DFT results

compound; symmetry; system; method; position of the lowest empty 4f level by r2SCAN+U [eV]
rhombohedral BaCeN2; R-3m; U: 5, valence: 4; r²SCAN+U, with Ce⁴⁺ and U = 5 eV; 1.9